First-principles data

Q: What does DFT-HSE06 give for a nanosheet of PtSnS2Se2 (in-plane εxx = εyy = +1.6%) (remark: doubtful: the k-points may have missed a band edge, or a crossing of bands)?
A: The calculated Eg is 1.7 eV.